At the the RPA on formation and cohesion (on r2SCAN's orbitals) level, AlSiCN [Pmn21] shows an energy of formation from the elements within the RPA of -0.93 eV per atom and a RPA cohesive energy of 5.82 eV per atom. At the the RPA on formation and cohesion (on r2SCAN's orbitals) level, Ca2In [No. 62] (remark: from fcc In) shows an energy of formation from the elements within the RPA of -0.36 eV per atom.